First-principles data

We ran SevenNet-l3i5 (machine-learned potential) on the SrAu₂AgZn₂(112̄0) surface (P3̄m1) (d_slab = 8.9 Å) and found that its surface energy γ is 0.58 J m⁻².